Computed values

Rh in place of one Ru atom 2.1 Å below the Ru(0001) surface was studied in rev-vdW-DF2, where its Rh height above the topmost atoms of the clean surface equals -2.07 Å, its shift of Rh from its lattice site equals 0.01 Å, its shortest Rh–Ru distance equals 2.61 Å, its Bader net atomic charge Q(Rh) equals -0.15 e and its greatest distance moved by a host atom equals 0.02 Å.